{"formula": "VNb4Se8", "sg": "#194", "xc": "r²SCAN", "E_form [eV/atom]": -1.1}